DFT results

LiVRuSi in P4/nmm was studied in r2SCAN, where its density equals 5.79 g/cm³, its energy above competing phases equals 153 meV/atom, its cohesive energy equals 4.70 eV/atom and its states at Fermi level equals 0.33 per eV per atom.

Within r2SCAN+rVV10, ordered In0.5Al0.5S in Cc, #9 is found to have a shear modulus of 12 GPa and a Young's modulus of 31 GPa.